3C-silicon carbide [F-43m, No. 216], Ge atom occupying a C lattice site (Ge_C), neutral charge state by r²SCAN -> distance from Ge to Si (the 4 nearest Si) 2.17 Å, stretching force constant between Ge and Si (the 4 nearest Si) 17.1 eV/Å²